Calculated properties

rMS-RPBEl run on trigonal CoTeS in #156 finished: density of electronic states g(E) within roughly 0.2 eV on either side of the Fermi level = 0.444 states/eV per atom, mean Fermi speed = 5.453 10⁵ m/s
DFT-LDA run on Na2MnGeO4 in Pc, Sb substituting for Mn, 1 in 4 finished: net spin magnetization integrated over the cell = 16 μB, highest spin magnetic moment among all atomic sites = 4.723 μB
optPBE-vdW run on rhombohedral MgCoO3 in #148, (0001)-oriented surface, 18.0 Å thin film finished: work function Φ = 7.11 eV
r²SCAN run on hexagonal Ti2NSb in #194, (11-20)-oriented surface, 8.0 Å thin film finished: average nearest-neighbor distance ⟨dNN⟩ = 2.224 Å, film thickness measured between the outermost atomic centers = 7.338 Å, shortest interatomic distance = 1.985 Å
GGA-PBEsol run on tetragonal ScRuCoP2 in #119, (100)-oriented surface, 3.8 Å thin film finished: work function Φ = 4.51 eV
HISS run on rhombohedral Sc3S2 in #166, neutral Ar_i, supercell of 35 atoms finished: density of electronic states g(E) within roughly 0.4 eV on either side of the Fermi level = 0.408 states/eV per atom
HSE run on tetragonal ordered Mg0.5Zn0.5La in #123, (110)-oriented surface, 8.0 Å thin film finished: work function Φ = 3.10 eV
r²SCAN run on orthorhombic ordered Sn0.25Ge0.75 in #25, (110)-oriented surface, H-terminated 7.1 Å slab finished: calculated Eg^dir = 2.025 eV